* K₂Ag₂TiS₄ (C222, #21): r2SCAN+rVV10 mass density 3.53 g/cm^3, decomposition energy (negative if stable) -20 meV/atom, energy of cohesion 3.95 eV per atom
* Rh₃Zn (Pm-3m, #221): DFT (PBE) mass density 11.07 g/cm^3, decomposition energy (negative if stable) 84 meV/atom, energy of cohesion 4.67 eV per atom, D(EF) 1.24 per eV per atom
* Ba2Cr2N5 (R-3m): r2SCAN meta-GGA mass density 5.13 g/cm^3, decomposition energy (negative if stable) 34 meV/atom, energy of cohesion 4.75 eV per atom, D(EF) 0.22 per eV per atom
* (H₃O)Cl₃ (Cm, #8): rev-vdW-DF2 mass density 1.82 g/cm^3, decomposition energy (negative if stable) 13 meV/atom
* NiPt4Ga3 (Pbam): DFT (PBE) mass density 14.77 g/cm^3, energy of cohesion 4.86 eV per atom, D(EF) 0.37 per eV per atom
* K₂AgCrF₆ (Fm-3m, #225): r2SCAN+U mass density 3.78 g/cm^3, decomposition energy (negative if stable) 7 meV/atom
* Mn(NH₃)₂I₂ (Pbam, #55): r2SCAN+rVV10 mass density 3.46 g/cm^3, decomposition energy (negative if stable) -46 meV/atom, energy of cohesion 3.31 eV per atom
* NbNiGa (F-43m): DFT (PBE) mass density 7.72 g/cm^3, decomposition energy (negative if stable) -12 meV/atom, energy of cohesion 5.16 eV per atom
* double perovskite Y₂NiMnO₆: r2SCAN+U mass density 5.93 g/cm^3, decomposition energy (negative if stable) -33 meV/atom
* CuGeO₃ (Pnma, #62): r2SCAN meta-GGA mass density 5.74 g/cm^3, decomposition energy (negative if stable) 133 meV/atom, energy of cohesion 4.52 eV per atom; vs measured: CuGeO3 (Pmma): density 5.11 g/cm³
* Li₂Er₃Rh₅ (R-3m, #166): r2SCAN meta-GGA mass density 10.23 g/cm^3, D(EF) 0.538 per eV per atom
* Y₃Mn₂As₂F₇ (P4mm, #99): r2SCAN+U mass density 4.21 g/cm^3, decomposition energy (negative if stable) 123 meV/atom